HSE06 hybrid DFT run on S2W, vanadium at the W position in a sheet, 14.3% V (remark: doubtful: the step to a band edge, which was taken from another method's bands, may not hold here) finished: electron affinity = 5.68 eV